First-principles data

Q: What does PBEsol on HSE06 geometries give for a Zr atom occupying a Hf lattice site complexed with interstitial O in ferroelectric orthorhombic HfO2 (-1 charge state, S = 1/2, symmetry close to C1) (remark: this charge is never the stable one; the electron may be partly the host's own)?
A: The integrated spin density summed over all Hf sites is -0.01 electrons, the integrated spin density summed over all O sites is 0.99 electrons and the integrated spin density summed over all Zr sites is 0.03 electrons.

Task: estimate the r2SCAN on HSE06 geometries result for a La atom occupying a Hf lattice site complexed with a W atom occupying a Hf lattice site in HfZrO4 (hafnium zirconium oxide) (Pc) (polar o-phase, layer-ordered Hf/Zr (alternating (001) planes), q = -1, S = 1 state, quasi-C1 symmetry).
Answer: integrated spin density summed over all Hf sites 0.02 electrons, integrated spin density summed over all La sites 0.01 electrons, integrated spin density summed over all O sites 0.43 electrons, integrated spin density summed over all W sites 1.47 electrons and integrated spin density summed over all Zr sites 0.08 electrons

Q: What does DFT-HSE06 give for Hf on Si's site next to Zr on Si's site in alpha-quartz SiO2 (P3221) (charge +1, spin 1/2, about C1 symmetry)?
A: The integrated spin density summed over all Hf sites is 0.00 electrons, the integrated spin density summed over all O sites is 1.02 electrons, the integrated spin density summed over all Si sites is 0.00 electrons and the integrated spin density summed over all Zr sites is -0.02 electrons.